DFT results

crystal  space group  system  method  result
ScNb3Mo2N6  P-6, #174  hydrogen at an interstitial site  r2SCAN  binding energy of an extra hydrogen atom to the host lattice -0.96 eV; ΔV_rel(H_i) 2.5 Å3; Δμ_tot of the cell upon incorporation of a single H atom 0.00 Bohr magnetons
Pt2Sb3Te  Pc  interstitial H  r2SCAN+rVV10  binding energy of an extra hydrogen atom to the host lattice -0.91 eV; ΔV_rel(H_i) 1.6 Å3; Δμ_tot of the cell upon incorporation of a single H atom 0.00 Bohr magnetons
MoGeSi  P4/nmm, #129  hydrogen at an interstitial site  r2SCAN  binding energy of an extra hydrogen atom to the host lattice -0.82 eV; ΔV_rel(H_i) 3.1 Å3; Δμ_tot of the cell upon incorporation of a single H atom 0.00 Bohr magnetons
Sc2Co3Ga  R-3m, #166  hydrogen at an interstitial site  r2SCAN  binding energy of an extra hydrogen atom to the host lattice 0.13 eV; ΔV_rel(H_i) 1.9 Å3; Δμ_tot of the cell upon incorporation of a single H atom -0.27 Bohr magnetons; total moment difference M_tot(host) − M_tot(host + one H atom) 0.27 Bohr magnetons
Y4PbSb3  I4/mmm, #139  hydrogen at an interstitial site  r2SCAN+rVV10  binding energy of an extra hydrogen atom to the host lattice -0.11 eV; ΔV_rel(H_i) 1.6 Å3; Δμ_tot of the cell upon incorporation of a single H atom 0.00 Bohr magnetons